First-principles data

At the r²SCAN level, near-interfacial V_O in an amorphous SiO₂/InGaZnO₄ bilayer, both layers amorphous (3.0 Å from interface 2 in a-SiO₂, coordinated by 2 Si) (remark: one site in one model; one charge is only metastable; the same calculation in HSE06 missed its lab check) shows a (+1/0) charge transition level above the VBM of amorphous InGaZnO₄ of 1.66 eV.